Simulation summary

| Formula | Space group | Case | Functional | Result |
|---|---|---|---|---|
| monoclinic BaLaBi₂S₆ | P2₁/c | - | r²SCAN+rVV10 | normalized first moment of the occupied Bi 6s projected density of states about the VBM -10.54 eV; electron occupation of the 6p subshell per bismuth atom 2.2; electron occupation of the 3p subshell per sulfur atom 4.8; normalized first moment of the occupied S 3p projected density of states about the VBM -2.75 eV |
| orthorhombic Ag₂AsSe₂S | Cmc2₁ | - | r²SCAN+rVV10 | orbital-resolved DOS at E_F for Ag 4d (eV⁻¹ per Ag atom) 0.12; orbital-resolved DOS at E_F for As 4s (eV⁻¹ per As atom) 0.13; orbital-resolved DOS at E_F for As 4p (eV⁻¹ per As atom) 0.11; orbital-resolved DOS at E_F for Se 4p (eV⁻¹ per Se atom) 0.41; orbital-resolved DOS at E_F for S 3p (eV⁻¹ per S atom) 0.28 |
| monoclinic ZnSeBr | P2/m | - | r²SCAN+rVV10 | average net Bader charge per Zn atom 0.90 e; average net Bader charge per Se atom -0.35 e; average net Bader charge per Br atom -0.55 e |
| orthorhombic Sc₇Te | Cmcm | - | DFT (r2SCAN) | volume per atom 24.4 Å³ per atom |
| orthorhombic Sr₂IrCuGa₄ | Amm2 | - | DFT (r2SCAN) | plasma frequency ω_p 3.84 eV; root mean square (RMS) electron velocity on the Fermi surface 5.02 ×10⁵ m/s; electrical resistivity times electron MFP 18.1 ×10⁻¹⁶ Ω m²; minimum plasma energy ħω_p 3.25 eV; highest plasma frequency ω_p in any direction 4.75 eV; electrical resistivity times electron mean free path (ρ·λ) for transport along the best axis 12.7 ×10⁻¹⁶ Ω m² |
| triclinic C₁₂H₃₄Cl₂N₄O₂P₂Pt | P1̄ | - | r²SCAN+rVV10 | elastic constant C44 8.9 GPa; elastic constant C55 4.7 GPa; elastic constant C66 7.7 GPa; elastic constant C14 2.7 GPa; elastic constant C15 -2.3 GPa; elastic constant C16 4.1 GPa |
| CdZn4O5 | I-4m2 | - | DFT (r2SCAN) | conduction-band effective mass 0.16 m₀ |
| cubic MgZrRhZn | F4̄3m | - | DFT (r2SCAN) | closest Mg–Rh contact distance 2.80 Å; closest Mg–Zn contact distance 2.80 Å; closest Zr–Rh contact distance 2.80 Å |
| tetragonal Mg₂Ru₅GeB₂ | P4/mbm | - | DFT (r2SCAN) | electron occupation of the 4d subshell per ruthenium atom 7.5; barycentre of the filled part of the Ru 4d band referenced to the Fermi energy -2.45 eV; electron occupation of the 4s subshell per germanium atom 1.3; barycentre of the filled part of the Ge 4s band referenced to the Fermi energy -9.69 eV; electron occupation of the 4p subshell per germanium atom 2.8; barycentre of the filled part of the Ge 4p band referenced to the Fermi energy -4.15 eV |
| orthorhombic Zr₃SbN | Cmcm | - | DFT (r2SCAN) | plasma frequency ω_p 2.74 eV; root mean square (RMS) electron velocity on the Fermi surface 3.65 ×10⁵ m/s; electrical resistivity times electron MFP 25.7 ×10⁻¹⁶ Ω m²; minimum plasma energy ħω_p 2.08 eV; highest plasma frequency ω_p in any direction 3.15 eV; electrical resistivity times electron mean free path (ρ·λ) for transport along the best axis 20.3 ×10⁻¹⁶ Ω m² |
| monoclinic BaZn₃Al₃ | P2₁/m | - | DFT (r2SCAN) | electronic DOS at the Fermi energy 0.32 per eV per atom |
| orthorhombic C₆H₈Cl₂F₃N₃ | Cmcm | - | r²SCAN+rVV10 | formation energy relative to the convex hull 192 meV per atom; crystal binding energy relative to isolated atoms 4.39 eV per atom; density 1.83 g/cm³ |
| CoNi5Ir6 | Immm | 193Ir Mössbauer spectrum | DFT (r2SCAN) | site-averaged isomer shift δ_IS (rel. to Ir metal) 0.57 mm/s |
| orthorhombic Rb₂AgBrF₃ | Amm2 | - | DFT (r2SCAN) | electron occupation of the 4p subshell per rubidium atom 6.0; normalized first moment of the occupied Rb 4p projected density of states about the VBM -9.18 eV; electron occupation of the 4d subshell per silver atom 9.4; normalized first moment of the occupied Ag 4d projected density of states about the VBM -3.48 eV; electron occupation of the 4p subshell per bromine atom 5.5; normalized first moment of the occupied Br 4p projected density of states about the VBM -1.33 eV |
| monoclinic VOF | P2/m | - | r²SCAN+U | average volume of vanadium atoms by Bader partitioning 8.1 Å³; average volume of oxygen atoms by Bader partitioning 13.0 Å³; average volume of fluorine atoms by Bader partitioning 11.8 Å³ |
| orthorhombic Ca₃GaAl | Cmcm | - | DFT (r2SCAN) | EFG V_zz (Ga) -1.23 ×10²¹ V/m²; η_Q(Ga) 0.02; Ga quadrupolar coupling magnitude 5.08 MHz; highest Ga NQR frequency 2.54 MHz; EFG V_zz (Al) -0.44 ×10²¹ V/m²; η_Q(Al) 0.07 |
| orthorhombic Tl₂MgCl₃F | Immm | - | r²SCAN+rVV10 shifted to the HSE06 gap | n_a(589 nm) 2.09; n_b(589 nm) 2.11; refractive index n_c at 589 nm 2.05 |
| trigonal Ba₃Pd₂PaO₉ | P3̄m1 | - | DFT (r2SCAN) | magnetic moment 0.00 μB/atom |
| monoclinic HfZr₂Pd₄As₄ | Pm | - | DFT (r2SCAN) | closest Pd–As contact distance 2.48 Å; closest Hf–As contact distance 2.63 Å; closest Zr–As contact distance 2.76 Å |
| monoclinic Fr₂Rb₃IO₆ | C2/m | - | DFT (r2SCAN) | formation energy relative to the convex hull 0.0 meV per atom; density 6.02 g/cm³; energy of formation including the spin-orbit interaction -1.254 eV per atom |
| CsBiN | C2/m | - | r²SCAN+rVV10 | volume per atom 34.5 Å³ per atom |
| monoclinic PbCeAg₂Cl₈ | P2/m | - | r²SCAN+rVV10 | average net Bader charge per Ag atom 0.69 e; average net Bader charge per Pb atom 1.34 e; average net Bader charge per Ce atom 2.18 e; average net Bader charge per Cl atom -0.61 e |
| orthorhombic LaCoAg | Pmma | - | DFT (r2SCAN) | resistivity–mean free path product along the worst axis 33.9 ×10⁻¹⁶ Ω m² |
| tetragonal K₂UMoO₆ | I4/mmm | - | r²SCAN+U shifted to the HSE06 gap | zero-frequency electronic refractive index 2.48; electronic part of the relative permittivity (ε_el) 6.15; refractive index at 589 nm 1.86; photon energy hν at the 1 per micron onset of direct absorption 1.62 eV; calculated E_onset − E_g 0.38 eV; photon energy hν at the 10 per micron onset of direct absorption 1.79 eV |